{"compound": "SiO2/Si(001) (model 3)", "system": "Si dangling bond (backed by three Si, a centre of the Pb family) with added Cl near the interface, 0.9 Å into the Si from interface 1", "method": "HISS", "remark": "one site in one model; shallow levels aren't counted; a lower structure may be missing", "q for all E_F within the Si band gap [e]": 0.00}
{"compound": "Si dangling bond (backed by two N and one O) with added OH near the interface of Si4O5N2 on Si(001)", "system": "4.1 Å into the amorphous Si4O5N2 from interface 1", "method": "HSE06", "remark": "one site in one model; shallow levels aren't counted; a lower structure may be missing", "q for all E_F within the Si band gap [e]": 0.00}
{"compound": "threefold-coordinated Si site (two Si neighbors, one O neighbor) with Cl added to its dangling bond near the HfO2/Si(001) boundary", "system": "0.5 Å into the Si from interface 1, the upper (001) face of Si against HfO2", "method": "HISS", "remark": "one site in one model; shallow levels aren't counted; a lower structure may be missing; the passivant also bonds to other atoms", "q for all E_F within the Si band gap [e]": 0.00}
{"compound": "O vacancy near the interface of HfO2 on SiO2 on Si(001)", "system": "2.2 Å into the amorphous SiO2 from interface 1, the upper (001) face of Si against SiO2, at a site bonded to 2 Si", "method": "r²SCAN", "remark": "one site in one model; shallow levels aren't counted", "q for all E_F within the Si band gap [e]": 0.00}